DFT results

cubic WRuSn [No. 216] by r2SCAN → net magnetic moment 0.00 μB/atom
cryolite-type Na3LuF6 by r2SCAN → volume 13.7 Å³/atom
tetragonal InMoF4 [No. 109] by r²SCAN+U → largest altermagnetic splitting 0.17 eV, mean altermagnetic splitting 0.049 eV, lead of the best altermagnetic order over the best other 11.6 meV per magnetic atom
hexagonal RbLuSe2 [No. 194] by r2SCAN → density 5.84 g/cm³, energy above competing phases 32 meV/atom, cohesive energy 4.46 eV/atom